First-principles data

Compound; Symmetry; System; Method; Remark; Result
pristine C54-TiSi2(001); -; reaction Mo(cht)(CO)3 → Mo(cht)(CO)2* + CO* (Mo(cht)(CO)3 = tricarbonyl(cycloheptatriene)molybdenum), slab cell with a surface area of 1.57 nm²; RPBE//r2SCAN+rVV10; "r2SCAN+rVV10 missed its lab check on barriers; a lower, reacted state exists; a structure isn't fully relaxed; includes a rearrangement of the surface; its electronic state is in doubt; other bonds change too; the adsorbed molecule has a nearly broken bond; the slab has a lower form"; Ea from the adsorbed state 0.18 eV
Mo(PF3)3* dissociation to Mo(PF3)2* + PF3* on Mo3Si(110)-Si; -; -; RPBE//rev-vdW-DF2; this method puts whole depositions too far uphill; reaction energy with each species adsorbed separately -0.10 eV
monoclinic hafnium dioxide; -; Hf-site As (As(Hf)), M_tot = 0 μ_B at q = +1, M_tot = 1 μ_B at q = 0; HSE06; "one charge is never the lowest (negative U); the host also self-traps holes; such energies were too low in their lab check"; "Eem for hole capture at q = 0 (vertical, if radiative) 0.78 eV; Franck-Condon photoionization energy for hole release from charge +1 5.00 eV"
a-InGaZnO4 (low density, 4.75 g/cc); -; "In atom (bonded to 5 O and 1 H; to 6 O without the defect; 1.84 Å from the defect) at an O vacancy holding one H (charge -1; as H on metal; the missing O was bonded to 2 In and 1 Zn; nearest metals Zn at 1.8 Å, In at 2.3 Å, In at 2.3 Å, Ga at 3.2 Å and Ga at 3.7 Å)"; HSE06 on r2SCAN geometries; "such values missed their lab check, which had only other elements; a learned potential made the glass; metals trap two of the electrons, and in HSE06 such forms are almost never as stable as charge +1"; nuclear quadrupole interaction constant C_Q(¹¹⁵In) 337 MHz
gas-phase dissociative ionization e⁻ + Et2O → CH3CH2OCH2CH2⁺ (rearranged) + H + 2 e⁻; -; parent molecule: diethyl ether; CCSD(T)//ωB97X-D3(BJ); -; minimum energy thermochemically required for the reaction at 0 K 10.15 eV
gas-phase dissociative ionization e⁻ + SiHMe(OEt)2 → SiHMe(OEt)⁺ + OEt + 2 e⁻; -; -; PBE0-D3(BJ)//ωB97X-D3(BJ); "not checked against measurements; a structure keeps a stray imaginary mode"; minimum energy thermochemically required for the reaction at 0 K 11.19 eV
single W adatom on Ag(1 ML, pseudomorphic)/Mo(110); -; -; r2SCAN+rVV10; "the clean slab's structure differs between functionals; the added element's arrangement is assumed"; adatom–surface-atom exchange energy -3.820 eV
amorphous Al2O3 with 7.2 OH per nm²; -; "reaction Mo(C6H6)2 → Mo(C6H6)* + C6H6 at a full inhibitor layer of aniline (bound by aniline + OH* → C6H6N* + H2O; 4.5 per nm²), 1.11 nm² cell, gas at 10 Pa"; transition-state theory on r2SCAN+rVV10; "not checked against measurements; a structure isn't fully relaxed; a surface atom is drawn up, over an unknown barrier; from a constrained structure, not a true saddle; one patch of a glass that a learned potential made; the slab has a lower form; with estimated vibrations"; "log10 of the pre-exponential factor for the reaction from the adsorbed state in s⁻¹ at 250 °C 13.5; log10 of the surface reaction rate constant relative to the adsorbed state, k in s⁻¹, T = 250 °C -79.2"
perovskite GdScO3; -; (001) film at -2% biaxial strain, space group P21/m, pseudocubic axes a ≤ b; PBEsol; "the same calculation in r2SCAN+rVV10 missed its lab check; r2SCAN+rVV10 missed a lab check of how strain shifts anatase's soft mode"; "frequency of the a-polarised soft phonon 171 cm⁻¹; soft phonon frequency for polarization along b 77 cm⁻¹; c-axis soft-mode frequency 91 cm⁻¹; soft-mode fraction of the ionic dielectric tensor component ε_ion,aa 0.21; soft-mode fraction of the ionic dielectric constant along b 0.13; soft-mode fraction of the ionic dielectric constant along c 0.13"
zinc blende aluminium arsenide; No. 216; Al-site P (P(Al)), zero net charge; r²SCAN; -; off-centre shift of phosphorus relative to the lattice site 0.00 Å
SiO2 on Si(001) under 1.5% biaxial tension; -; "O atom (bonded to 3 Si at 1.75 to 1.92 Å; 2.6 Å from the defect's centre; 1.6 Å into the Si from the interface) at interstitial H (charge +1; 0.4 Å into the amorphous SiO2 from the interface) in a stack"; r2SCAN ΔSCF on HSE06 geometries; "atoms' shifts narrowly missed their lab check; one small model of the interface; includes a wider rearrangement of the stack; includes this model's interface dipole"; O 1s BE shift (reference: mean peak position inside the amorphous SiO2, defect absent) 0.38 eV
wurtzite AlN doped with Mg on 18.8% of cation sites and charge-compensated by vacancies on 6.25% of the N sites; -; fully relaxed Al39Mg9N45 supercell, one special quasi-random structure; r²SCAN; the same calculation in r2SCAN+rVV10 missed its lab check; "basal-plane high-frequency permittivity ε∞,11, 3 ∥ c 4.40; high-frequency relative permittivity ε∞ along c 4.69"